Simulation summary

Task: estimate the DFT-r2SCAN result for a (210)-oriented surface of cubic In3AlAs4 (P-43m).
Answer: surface energy 0.77 J/m²

Q: What does DFT-r2SCAN give for a (110)-oriented surface of orthorhombic Sc2Fe2RuAl (Cmcm)?
A: The surface energy is 1.71 J/m².

Q: What does r2SCAN+rVV10 give for the (110) surface of CuMg2AlTe4 (Pc)?
A: The surface energy is 0.43 J/m².

Task: estimate the r2SCAN+rVV10 result for a (-111)-oriented surface of triclinic TeClF5 (tellurium chloride pentafluoride) (P1).
Answer: surface energy 0.10 J/m²

Q: What does r2SCAN+rVV10 give for the (120) surface of Nb6I13F (Aea2)?
A: The surface energy is 0.19 J/m².

Q: What does r2SCAN+rVV10 give for the (101) surface of KCaAgSnO4 (P21/c)?
A: The surface energy is 0.80 J/m².

Q: What does DFT-r2SCAN give for a (001)-oriented surface of iridarsenite (iridium diarsenide) (P21/c)?
A: The surface energy is 1.32 J/m².

Q: What does DFT-r2SCAN give for a (101)-oriented surface of tetragonal Mg8Cd7PbSn16P32 (P-4)?
A: The surface energy is 0.72 J/m².

Q: What does DFT-r2SCAN give for a (40-1)-oriented surface of monoclinic AgAu2Sc2InO6 (C2/m)?
A: The surface energy is 0.88 J/m².

Task: estimate the DFT-r2SCAN result for the (011) surface of PbLa7GaAl7O24 (P1).
Answer: surface energy 1.55 J/m²

Task: estimate the DFT-r2SCAN result for a (110)-oriented surface of tetragonal Er4WN4 (P4/nmm).
Answer: surface energy 1.48 J/m²

Task: estimate the DFT-r2SCAN result for the (20-23) surface of Mg2CuZn3 (P63/mmc).
Answer: surface energy 1.23 J/m²

Q: What does DFT-r2SCAN give for the (10-10) surface of Os3AlSi2 (P-3m1)?
A: The surface energy is 2.61 J/m².

Q: What does DFT-PBEsol give for the (211) surface of Ti3VIr2O (Fd-3m)?
A: The surface energy is 2.53 J/m².

Q: What does DFT-r2SCAN give for the (21-30) surface of wurtzite BeTe (P63mc)?
A: The surface energy is 0.41 J/m².

Q: What does DFT-r2SCAN give for a (012)-oriented surface of calcium metagermanate perovskite (Pnma)?
A: The surface energy is 1.15 J/m².